Q: What does DFT-HSE06 give for the (001) facet of cryolite-type Na3ScF6 (12.2 Å film)?
A: The E_vac − E_VBM is 9.06 eV.

Q: What does DFT (LDA) give for the Sc_Y defect in P1 Pt1 Y1 (P-6m2) (1 in 12) (remark: doubtful: it includes the strain energy of another functional's geometry)?
A: The energy of substitution is 0.58 eV.